DFT results

- the reaction RuH(PF2)2(PF3)2* → RuH(PF2)(PF3)2* + PF2* on Ru(0001): harmonic transition-state theory on rev-vdW-DF2 (remark: this method missed its lab check on barriers; a bond is so stretched that an adsorbate may be little more than its pieces; the saddle has no imaginary mode on a rigid slab; the path may not begin at the reactant's pose) log10 k_fwd (s⁻¹) at 200 °C 11.0, log10 k_fwd (s⁻¹) at 300 °C 11.2, log10 k_fwd (s⁻¹) at 400 °C 11.4
- surface reaction cyclo[CH(CH2CH3)CH2CH2CH2CH2CH2](ads) → cyclo[C(CH2CH3)CH2CH2CH2CH2CH2](ads) + H(ads) on Mo(321): harmonic transition-state theory on RPBE//rev-vdW-DF2 (remark: the reactant is unbound in this method, so this means little) log10 k_fwd (s⁻¹) at 200 °C 4.0, log10 k_fwd (s⁻¹) at 300 °C 5.5, log10 k_fwd (s⁻¹) at 400 °C 6.6